| compound | space group | system | theory | remark | result |
|---|---|---|---|---|---|
| Hf3Sb | I-4 | (1 1 0)-oriented surface | r²SCAN | on (110), next to Hf | dissociation barrier of adsorbed NH3 (r2SCAN) 0.43 eV; dissociative chemisorption energy of NH3 with fragments on neighbouring sites at the r²SCAN level -3.28 eV; ETS(NH3 dissociation, r²SCAN) -0.683 eV |
| InZn2Zr | P4/mmm | (1 1 1)-oriented surface | r²SCAN | on (111), next to Zr | dissociation barrier of adsorbed NH3 (r2SCAN) 1.03 eV; dissociative adsorption barrier of gas-phase NH3 (r2SCAN) 0.11 eV; ETS(NH3 dissociation, r²SCAN) 0.11 eV |
| MnZrSi | Pnma | (2 1 0)-oriented surface | r²SCAN | on (210), N next to Mn and Zr, H to Mn | dissociation barrier of adsorbed NH3 (r2SCAN) 1.22 eV; ETS(NH3 dissociation, r²SCAN) -0.018 eV |
| CaLaNi2Ge2 | P-3m1 | (0001) surface | r²SCAN | on the Ca side of (0001), nearest to Ca and Ni | dissociation barrier of adsorbed NH3 (r2SCAN) 0.87 eV; dissociative adsorption barrier of gas-phase NH3 (r2SCAN) 0.15 eV; ETS(NH3 dissociation, r²SCAN) 0.149 eV |